Calculated properties

compound; space group; case; functional; remark; result
initially bare cubic TaN(100), then modified (N replaced by 3 Cl: 5.2 per nm²); -; recoil ejection of Cl from the surface, kick along the outward normal to the Cl atom, which has 4 Cl-Ta bonds to the surface and is outermost, 0.77 nm² cell at 0 K; r²SCAN; -; "mean chlorine-tantalum bond length to the surface before the kick 2.98 Å; q_Bader of the kicked Cl (before the kick) -0.70 e; average QTAIM charge of the Ta atoms directly bonded to it before the impulse 1.38 e"
non-crystalline Ga2O3; -; "Ga atom (bonded to 5 O; to 4 O without the defect; 3.66 Å from the defect) at an O vacancy holding two H (charge +2; as one H on metal and a hydroxyl; the missing O was bonded to 3 Ga; nearest metals Ga at 1.7 Å, Ga at 2.1 Å, Ga at 2.9 Å, Ga at 3.3 Å and Ga at 3.4 Å)"; r²SCAN; "not checked against measurements; a learned potential made the glass; without the cell's charged background, about 0.2 eV higher per unit of positive charge; with the core hole its sign may differ"; "initial-state Ga 1s core-level shift (CLS) from the mean Ga binding energy in the defect-free film 0.26 eV; ΔEB(Ga 1s, initial state) with respect to the same site in the defect-free cell 0.12 eV"
amorphous In-Zn oxide (In:Zn = 2:1); -; "In atom (bonded to 6 O; 3.49 Å from the defect) at an O vacancy with one H 3.3 Å away (charge -1; as H on metal; the missing O was bonded to 3 In and 1 Zn; the metals nearest to the vacant site are In at 1.8 Å, In at 1.9 Å, In at 2.0 Å, In at 3.4 Å and In at 3.5 Å)"; LAK on r2SCAN geometries; "such values missed their lab check, which had only other elements; a learned potential made the glass; metals trap two of the electrons, and in HSE06 such forms are almost never as stable as charge +1"; ¹¹⁵In quadrupolar coupling constant C_Q 168 MHz
breaking by F⁻ in the presence of NH4⁺, in water, of the Si-Si bond of an edge Si(OH)F-Si on a ten-atom silicon cage capped with H (a (100)-face cluster model of silicon); -; 3 additional explicit water molecules, 1 M preassociated etchant, associative pathway; PBE0-D3(BJ)/SMD//B3LYP-D4; this method missed its lab check; "Gibbs energy of activation at 25 °C taken as the largest increase from the reactants or any preceding minimum 32.5 kJ mol⁻¹; decadic logarithm of the Eyring–Polanyi rate per bond in s⁻¹ at 25 °C with the pre-formed etchant complex at 1 mol dm⁻³ 7.1"
bare Ag(111); -; ordered monolayer of the phosphonic acid C6H7O3P (R-PO(OH)2 → RPO3* + H2, R = phenyl), 3.97 molecules per nm², 2 per cell; BEEF-vdW on rev-vdW-DF2 geometries; not checked against measurements; "per-molecule reaction energy ΔEr (from the uncoated surface and gaseous reactant, ΔEr < 0 favorable) 0.40 eV; bare-surface work function Φ0 4.67 eV"
a 2-atom W cluster on bare monoclinic ZrO2(-111); -; lowest form found, unreacted with the surface; rev-vdW-DF2; "the same calculation in r2SCAN+rVV10 missed its lab check; rests on an intact structure that is metastable against reacting with the surface"; "average adatom–adatom binding energy per atom of the cluster, isolated-adatom reference (positive = attractive) 1.55 eV; E_detach (one atom to an isolated adatom) 3.10 eV; formation energy per atom relative to the bulk metal 4.09 eV; average binding energy per atom of the supported cluster, free-atom reference (positive = bound) 4.64 eV"
adsorbate-free AlN(10-10); -; ordered monolayer of the carboxylic acid C13H23F3O2 (R-COOH → RCOO* + H*, R = 12,12,12-trifluorododecyl, H* on a surface anion), packing density 4.32 molecules/nm², 2 per supercell; BEEF-vdW on rev-vdW-DF2 geometries; not checked against measurements; per-molecule reaction energy ΔEr (from the uncoated surface and gaseous reactant, ΔEr < 0 favorable) -4.57 eV
diamond-cubic Ge; Fd-3m; Ir at a substitutional site (Ir(Ge)), defects of charge -1 at 1 × 10²⁰ cm⁻³, no scattering by free electrons or holes; PBEsol (partly with r2SCAN force constants) + T-matrix and Boltzmann transport; "the same calculation in r2SCAN missed its lab check on dopants that give free carriers; rough, as its electronic state depends on the k-points; the host's gap nearly or wholly closes in this functional; the force constants are rough; sensitive to a small gap between the defect's levels"; "phonon thermal conductivity at 300 K with the defect's mass mismatch but unchanged force constants 34.4 W/mK; lattice thermal conductivity at 300 K with defect scattering from force-constant changes only 18.7 W/mK"
amorphous indium gallium zinc oxide with an atomic ratio of In:Ga:Zn = 2:1:1; -; "In atom (neighbours O at 2.10, 2.19, 2.20, 2.21 and 2.28 Å; H at 2.01 Å; nearest metal Zn at 3.17 Å; 2.01 Å from the defect) at an O vacancy holding one H (charge 0; as H on metal; the missing O was bonded to 3 In and 1 Zn; nearest metals In at 2.0 Å, In at 2.1 Å, In at 2.4 Å, Zn at 2.5 Å and Zn at 3.5 Å)"; HSE06 on r2SCAN geometries; "a learned potential made the glass; it may ionize in a larger cell; this form is never the stable one in HSE06"; "s contribution to the local spin moment in the PAW sphere 0.026 electrons; p component of the local spin magnetization in the PAW sphere 0.021 electrons; on-site d spin population (PAW sphere) 0.008 electrons"
bare Co(0001) slab; -; O atom (bonded to C, and to 2 Co of the surface) of intact adsorbed tBuCOOH, adsorbed at an areal density of 1.19/nm²; PBEsol ΔSCF on r2SCAN+rVV10 geometries; not checked against measurements; core-level O 1s binding-energy shift (relative to O bonded to C in gaseous tBuCOOH, after adding the adsorbate-free surface's work function) -0.09 eV
hydroxylated α-quartz SiO2(0001) (9.7 geminal OH/nm²); -; "N atom (in C6H20AlN3; bonded to 2 C and Al) of reacted Al(NMe2)3 (turned into C6H20AlN3 (with H2 from the slab, on O)), adsorbed at an areal density of 0.70/nm²"; r2SCAN ΔSCF on r2SCAN+rVV10 geometries; "not checked against measurements; other products may be lower"; "Eb(N 1s) − Eb(1s of N bonded to 2 C and Al in gaseous Al(NMe2)3) 0.42 eV; initial-state part of the N 1s shift (relative to N bonded to 2 C and Al in gaseous Al(NMe2)3) 0.90 eV; final-state (screening) part of the N 1s shift (relative to N bonded to 2 C and Al in gaseous Al(NMe2)3) -0.48 eV"
Mo; Im-3m; randomly placed In atoms on Mo sites, 3.0 per 100 lattice sites; r2SCAN on PBEsol geometries; -; "approximate Mo share of the projected DOS at the Fermi level 99 %; approximate In share of the projected DOS at the Fermi level 1 %"
Cu; Fm-3m; ordered substitutional alloy with Ga occupying 1/16 of the Cu sites, neutral Cu15Ga cell with Im-3m symmetry, [110] tension, lateral contraction and shears free to relax; r²SCAN; -; "stored elastic energy at 1% elongation 0.5 meV atom⁻¹; stored elastic energy at 2.5% elongation 2.9 meV atom⁻¹; stored elastic energy at 5% elongation 9.7 meV atom⁻¹; stored elastic energy at 6.2% elongation 13.9 meV atom⁻¹; stored elastic energy at 6.9% elongation 16.2 meV atom⁻¹; stored elastic energy at 7.5% elongation 18.1 meV atom⁻¹"
glassy Y2Si2O7; -; one He atom, at one cell's bottleneck, in a ring of 3 Y, 1 Si and 4 O atoms, centred 1.77 Å from the nearest atom of the undisturbed glass, closest contact He to O 2.12 Å, at the transition state; r2SCAN+rVV10; "a learned potential made the glass; bonds of the glass change"; "harmonic vibrational frequency of the guest's highest mode with the glass atoms frozen 700 cm^-1; 2nd highest harmonic vibrational wavenumber of the guest in the rigid glass 370 cm^-1"
hexagonal La2O3; P-3m1; Sb substituting for La (Sb(La)), charge -1, spin 1/2, about Cs symmetry, nucleus: Sb with 3 O at 2.04 to 2.17 Å, part of the defect and with the most spin; DD-PBE0 on HSE06 geometries; this charge is never the stable one; "e²qQ/h for ¹²¹Sb 575 MHz; spin density integrated over the atom's Voronoi cell 0.466 electrons"
amorphous indium gallium zinc oxide with an atomic ratio of In:Ga:Zn = 3:1:1; -; "O atom (of a hydroxyl; neighbours Ga at 2.16 Å (which has 5 O), In at 2.20 Å (6 O), In at 2.20 Å (6 O); H at 0.969 Å; 0.97 Å from the defect) at an O vacancy holding two H (charge +2; as one H on metal and a hydroxyl; the missing O was bonded to 4 In; nearest metals In at 2.1 Å, In at 2.5 Å, In at 2.6 Å, In at 3.1 Å and In at 3.7 Å)"; LAK on r2SCAN geometries; "such values missed their lab check; a learned potential made the glass"; "¹⁷O quadrupolar coupling constant C_Q -6.06 MHz; electric-field-gradient (EFG) asymmetry η 0.42"